Within OFR2, molybdenum(IV) oxide [No. 12] is found to have a magnetization M of 0.7 μB/atom. MnPd₄Pt [No. 12] (+3% biaxial strain in the (001) plane, other dimensions held) was studied in mTASK, where its density of states within about 0.4 eV of the Fermi energy equals 0.945 states/eV per atom and its maximum spin magnetic moment on a single atom equals 4.428 μ_B. eta-AuSn₄ [No. 68] was studied in DFT-PBEsol, where its density of states within about 0.2 eV of the Fermi energy equals 0.443 states/eV per atom. Within SevenNet-0 (machine-learned potential), TiVMn₄ [No. 164] is found to have a formation energy per atom of -0.2 eV/atom.